DFT results

Calculations on substitutional Fe on the Si site at a perfect 60° dislocation in silicon (Si) (Fd-3m) (Burgers vector 1/2⟨110⟩, line along ⟨110⟩, glide plane (111), core structure: glide set, with a 5/7 ring and its core atoms paired along the line, one defect per 15.4 Å of line) with HSE06 on r2SCAN geometries (remark: the same calculation in r2SCAN missed its lab check) yield a defect–dislocation binding energy at midgap E_F, q = 0 at the core and q = -1 in the bulk, positive for attraction of 1.44 eV and a defect–dislocation binding energy for q = 0, positive for attraction of 1.61 eV.